| Crystal | Case | Method | Remark | Result |
|---|---|---|---|---|
| the reaction Ti(N(CH3)2)2Cl2* → Ti(CH3NCH2)(N(CH3)2)Cl2* + H* on Al-terminated Al3Ti(110) precovered with 7.1 CH3 per nm² | 1.4 nm² cell | harmonic transition-state theory on r²SCAN+rVV10//rev-vdW-DF2 | the same calculation in rev-vdW-DF2 missed its lab check on clean surfaces' barriers; an adsorbed state may be short-lived; the layer has a lower arrangement that the search missed; the program warned about an electronic state; the search may have missed a lower arrangement of the layer; the layer is metastable; may be too fast, as any rise to the separated fragments isn't counted | log10 of the forward rate constant in s⁻¹ (200 °C) -7.2; log10 of the forward rate constant in s⁻¹ (300 °C) -3.8; log10 of the forward rate constant in s⁻¹ (400 °C) -1.5 |
| monoclinic hafnium oxide | pair made of a La dopant on a Hf site and a W dopant on a Hf site (La(Hf)–W(Hf)), charge -1, spin 1, about C1 symmetry, nucleus: W with 7 O at 1.97 to 2.21 Å, part of the defect and with the most spin | hybrid DFT (HSE06) | transition-metal guests' couplings missed their lab check; the orbital term is left out, and may be large; the isotropic part lacks core polarization; in a test radical the isotropic part was over 25% off the all-electron value | axial ¹⁸³W hyperfine coupling b (A∥ = a + 2b) -9.82 MHz |